| formula | symmetry | theory | remark | result |
|---|---|---|---|---|
| monoclinic Tl2MnFeCl6 | C2/m | r²SCAN+U+rVV10 | - | site-averaged Mn spin moment (incl. induced contributions) 5 μB; site-averaged Fe spin moment (incl. induced contributions) 4 μB |
| cubic Ba2NiPtO6 | Fm-3m | DFT (r2SCAN) | - | site-averaged Ni spin moment (incl. induced contributions) 2.05 μB; site-averaged Pt spin moment (incl. induced contributions) 1.94 μB |
| cubic GdCu3Mn4O12 | Im-3 | DFT (r2SCAN) | - | site-averaged Gd spin moment (incl. induced contributions) 6.96 μB; site-averaged Mn spin moment (incl. induced contributions) 2.48 μB |
| SrTiIrO6 | P312 | DFT (r2SCAN) | - | site-averaged Ir spin moment (incl. induced contributions) 2.86 μB |
| trigonal Ba6PtRu2O12Cl2 | P-3m1 | DFT (r2SCAN) | - | site-averaged Ru spin moment (incl. induced contributions) 3 μB |
| SrNiIO6 | C2 | DFT (r2SCAN) | - | site-averaged Ni spin moment (incl. induced contributions) 1 μB |
| trigonal SrFePtO6 | P312 | DFT (r2SCAN) | - | site-averaged Fe spin moment (incl. induced contributions) 2.86 μB; site-averaged Pt spin moment (incl. induced contributions) 0.81 μB |
| BaEuAg2Se2F2 | P4mm | r²SCAN+U | - | site-averaged Eu spin moment (incl. induced contributions) 6.99 μB |
| trigonal BaMnTeO6 | P312 | r²SCAN+U | - | site-averaged Mn spin moment (incl. induced contributions) 3 μB |
| rhombohedral Rb2Na(CO3)2 | R-3m | DFT (r2SCAN) | - | site-averaged O spin moment (incl. induced contributions) 0.17 μB |
| trigonal MnGeTeO6 | P312 | r²SCAN+U | - | site-averaged Mn spin moment (incl. induced contributions) 5 μB |
| tetragonal V2CoB2 | P4/mbm | DFT (r2SCAN) | - | site-averaged V spin moment (incl. induced contributions) 0.49 μB; site-averaged Co spin moment (incl. induced contributions) 1.41 μB |
| C4H6NiO6 | P21/c | r²SCAN+U+rVV10 | - | site-averaged Ni spin moment (incl. induced contributions) 2 μB |
| monoclinic MnAuF6 | C2/c | r²SCAN+U | - | site-averaged Mn spin moment (incl. induced contributions) 3 μB; site-averaged Au spin moment (incl. induced contributions) 1 μB |
| BaCu(SeO3)2 | Pmn21 | r²SCAN+U | - | site-averaged Cu spin moment (incl. induced contributions) 1 μB |
| C14H12F2MnO6 | P21/c | r²SCAN+rVV10 | - | site-averaged Mn spin moment (incl. induced contributions) 5 μB |
| orthorhombic AgCoPaO4 | Imma | r²SCAN+U | - | site-averaged Co spin moment (incl. induced contributions) 3 μB |
| tetragonal BaFeF6 | I4/mmm | r²SCAN+U | - | site-averaged Fe spin moment (incl. induced contributions) 4 μB |
| hexagonal Fe2(HPO3)3 | P6_3/m | r²SCAN+U | - | site-averaged Fe spin moment (incl. induced contributions) 5 μB |
| monoclinic Tl2Mn2Cl7 | C2/m | r²SCAN+U+rVV10 | - | site-averaged Mn spin moment (incl. induced contributions) 4.5 μB |
| monoclinic RbPbMnCl5 | C2/c | r²SCAN+U+rVV10 | - | site-averaged Mn spin moment (incl. induced contributions) 5 μB |
| rhombohedral BaFe3(CO3)4 | R3 | r²SCAN+U | - | site-averaged Fe spin moment (incl. induced contributions) 4 μB |
| V2SnC | R-3m | DFT (r2SCAN) | - | site-averaged V spin moment (incl. induced contributions) 1.01 μB |
| orthorhombic NbCoRhIr | Pmmm | DFT (r2SCAN) | With all its spins parallel, the crystal lies 35 meV per spin above this order in r2SCAN, which is far more than in the model. So its spins don't follow the model, and none of these values can be relied on | site-averaged Co spin moment (incl. induced contributions) 1.34 μB |